According to r2SCAN meta-GGA, B4 Ca3 N3 Ni4 [I4/mmm, No. 139] has an electrons per atom (filled shells, Ni 3d) of 8.8, a band centre from the Fermi level (filled shells, Ni 3d) of -2.47 eV, an electrons per atom (filled shells, B 2p) of 2.3, a band centre from the Fermi level (filled shells, B 2p) of -4.93 eV, an electrons per atom (filled shells, N 2p) of 4.4 and a band centre from the Fermi level (filled shells, N 2p) of -4.56 eV.
According to r2SCAN meta-GGA, Bi1 C2 Y4 Zn1 [P-6m2, No. 187] (remark: metallic, and in good metals electrons carry most of the heat) has a bulk over shear modulus of 1.78, a longitudinal sound speed of 4.67 km/s, a transverse sound speed of 2.65 km/s, a mean sound speed of 2.94 km/s, a Debye temperature of 313 K and a minimum lattice thermal conductivity of 0.71 W/(m K).
At the r2SCAN + spin-orbit coupling level, Ba3 Nb1 O1 P3 [Pnma, No. 62] shows a valence spin splitting of 0.00 meV, a valence spin splitting coefficient α of 0.00 eV Å, a conduction spin splitting of 0.00 meV and a conduction spin splitting coefficient α of 0.00 eV Å.
According to r2SCAN meta-GGA, Sr3Zn2Sn2 [Immm] has a nearest neighbours (Zn–Zn) of 2.47 Å, a nearest neighbours (Zn–Sn) of 2.69 Å and a nearest neighbours (Sr–Zn) of 3.34 Å.